{"compound": "Ta3Au2", "space_group": "I4/mmm, No. 139", "method": "PBEsol", "remark": "doubtful: it relaxed to a cell whose proportions differ from the given one's by over 8%", "DOS within ~0.4 eV of E_F [states/eV per atom]": 0.592, "Voigt–Reuss–Hill shear modulus [GPa]": 76.54, "isotropic Young's modulus in the Voigt–Reuss–Hill (VRH) scheme [GPa]": 205.4, "C11 [GPa]": 273.6, "C12 [GPa]": 211.1, "C13 [GPa]": 166.0}
{"compound": "AgMnTiS4", "space_group": "Imma, No. 74", "system": "point defect Cu(Ag), substituted fraction x = 1/4", "method": "PBEsol+DMFT", "maximum long-time d-shell magnetic moment in the paramagnetic phase [Bohr magnetons]": 3.421, "largest unscreened (instantaneous) d-shell local moment [Bohr magnetons]": 3.626}
{"compound": "Pd5HgP", "space_group": "P4/mmm, No. 123", "system": "neutral point defect v(Pd) (12-fold site), 28-atom supercell, elemental reference states", "method": "PET-OMat-S (machine-learned potential)", "E_f [eV]": 0.79}
{"compound": "CaZr5N6", "space_group": "C2/m, No. 12", "method": "HSE06", "remark": "doubtful: it includes the strain energy of another functional's geometry", "ΔE_f [eV atom⁻¹]": -1.76}
{"compound": "(100)-oriented Np2Rh2In surface", "space_group": "P4/mbm, No. 127", "system": "slab thickness = 11.2 Å", "method": "PBEsol", "net spin moment [μB/atom]": 1.39}
{"compound": "BaPbFeNbO6", "space_group": "F-43m, No. 216", "method": "SCAN", "largest atomic spin magnetic moment [Bohr magnetons]": 4.105}
{"compound": "(010)-oriented PbSn5Se6 surface", "space_group": "C2/m, No. 12", "system": "slab thickness = 6.3 Å", "method": "r²SCAN+rVV10", "electron work function [eV]": 4.33}
{"compound": "Ti8Pb3SiN4", "space_group": "R-3m, No. 166", "method": "MACE-MPA-0 (machine-learned potential)", "ΔE_f [eV atom⁻¹]": -0.98}
{"compound": "Ca2Ir3ZnGa4", "space_group": "P-4m2", "system": "neutral Ga-on-Ir antisite (4-fold site), 30-atom cell", "method": "HSE06", "DOS within ~0.4 eV of E_F [states/eV per atom]": 0.348}
{"compound": "BaSr5O6", "space_group": "C2/m, No. 12", "method": "r²SCAN", "ΔE_f [eV atom⁻¹]": -2.96}
{"compound": "Ag2TeS", "space_group": "Cmc21", "method": "HSE06", "DOS within ~0.4 eV of E_F [states/eV per atom]": 0.049}
{"compound": "In6P4SbAs", "space_group": "Pm, No. 6", "method": "r²SCAN", "ΔE_f [eV atom⁻¹]": -0.33}
{"compound": "D019 Ti3Sn", "space_group": "P63/mmc, No. 194", "method": "LDA", "cell volume per atom [Å^3/atom]": 16.9}
{"compound": "(10-10)-oriented Hf2NbC3 surface", "space_group": "P-3m1, No. 164", "system": "slab thickness = 5.6 Å", "method": "PBEsol", "remark": "doubtful: the average over energy may be far from the value at the Fermi level itself, and can even change the other way", "DOS within ~0.2 eV of E_F [states/eV per atom]": 0.366}
{"compound": "Zr4SiC2", "space_group": "P21/m, No. 11", "system": "neutral point defect v(Zr) (16-fold site), 28-atom supercell, elemental reference states", "method": "HSE06", "remark": "doubtful: it includes the strain energy of another functional's geometry", "E_f [eV]": 4.64}
{"compound": "(110)-oriented Y2NiIn surface", "space_group": "P4/mmm, No. 123", "system": "slab thickness = 12.0 Å", "method": "HSE06", "electron work function [eV]": 3.34}
{"compound": "(010)-oriented Sc2AlNbO7 surface", "space_group": "Cm, No. 8", "system": "slab thickness = 4.4 Å", "method": "vdW-DF3-opt1", "electron affinity (EA) [eV]": 2.43}
{"compound": "Pt7Ni5", "space_group": "P2/m, No. 10", "system": "neutral point defect v(Pt) (next to 5 Ni and 7 Pt), periodic cell with 24 atoms", "method": "r²SCAN", "DOS within ~0.4 eV of E_F [states/eV per atom]": 0.970, "electron spin polarization in an energy window around E_F [%]": -49.88, "total spin magnetic moment of the cell [Bohr magnetons]": 13.75, "largest atomic spin magnetic moment [Bohr magnetons]": 1.053}
{"compound": "AlB7N4P4", "space_group": "Cm, No. 8", "method": "r²SCAN+D3(BJ)", "avg. interlayer spacing [angstrom]": 13.26}
{"compound": "ThBrCl", "space_group": "P21/m, No. 11", "method": "r²SCAN+D3(BJ)", "remark": "doubtful", "DOS within ~0.2 eV of E_F [states/eV per atom]": 0.427}
{"compound": "InAl2Ga2BP6", "space_group": "Cm, No. 8", "method": "MACE-MPA-0 (machine-learned potential)", "polycrystalline longitudinal elastic wave velocity v_l [km s⁻¹]": 6.265, "isotropic aggregate V_S [km s⁻¹]": 3.370, "elastic Debye temperature θ_D [K]": 411.0}
{"compound": "SrMg2PtIn", "space_group": "I4mm, No. 107", "method": "TM", "DOS within ~0.4 eV of E_F [states/eV per atom]": 0.533}
{"compound": "(001)-oriented Co2Pd3Ni4 surface", "space_group": "C2/m, No. 12", "system": "slab thickness = 5.5 Å", "method": "r²SCAN", "DOS within ~0.2 eV of E_F [states/eV per atom]": 0.866, "electron spin polarization in an energy window around E_F [%]": -68.67, "largest atomic spin magnetic moment [Bohr magnetons]": 2.273}
{"compound": "Rb2Be8AsP5", "space_group": "P2/m", "method": "HSE06", "remark": "doubtful: it includes the strain energy of another functional's geometry", "formation energy referenced to the R-3m phases of RbBe4P3 and RbBe4As3 [meV per atom]": 1.432}
{"compound": "Sc8Ru2ZnCu", "space_group": "I4/mmm, No. 139", "method": "SevenNet-0 (machine-learned potential)", "highest phonon frequency at q = 0 for the cell used in the calculation [1/cm]": 197.3, "formation energy referenced to the P4/mmm phases of Sc4RuZn and Sc4RuCu [meV per atom]": 4.638}
{"compound": "(100)-oriented Ag2In2Sn surface", "space_group": "P4/mbm, No. 127", "system": "slab thickness = 16.4 Å", "method": "r²SCAN", "remark": "doubtful: it includes the strain energy of another functional's geometry", "surface formation energy [J/m²]": 0.44}
{"compound": "Ba2Pt3Ga", "space_group": "Pmm2, No. 25", "system": "neutral point defect Ba(i), periodic cell with 24 atoms", "method": "r²SCAN+SOC", "DOS within ~0.4 eV of E_F [states/eV per atom]": 0.445}
{"compound": "(10-10)-oriented PdNiF6 surface", "space_group": "R-3, No. 148", "system": "slab thickness = 5.7 Å", "method": "r²SCAN+rVV10", "largest atomic spin magnetic moment [Bohr magnetons]": 1.794}
{"compound": "CrF5", "space_group": "Pbcm, No. 57", "method": "EV93", "largest atomic spin magnetic moment [Bohr magnetons]": 0.962}
{"compound": "(11-20)-oriented Ag3Cu surface", "space_group": "R-3m, No. 166", "system": "slab thickness = 5.6 Å", "method": "PBEsol", "electron work function [eV]": 4.30}
{"compound": "In3GaP3Sb", "space_group": "Amm2", "method": "mBEEF", "remark": "doubtful: it includes the strain energy of another functional's geometry", "ΔE_f [eV atom⁻¹]": -0.27}
{"compound": "Fe2CoNi2", "space_group": "R-3m", "system": "(0001) surface, 10.1 Å film", "method": "r²SCAN", "net spin moment [μB/atom]": 1.78}